DFT results

We ran WC on ScNi₃B₂ in P6/mmm, no. 191 and found that its average volume per atom is 10.2 A^3/atom. When CoAl₂ in I4/mmm, no. 139 is calculated with MS-B86bl, the average volume per atom is 12.8 A^3/atom.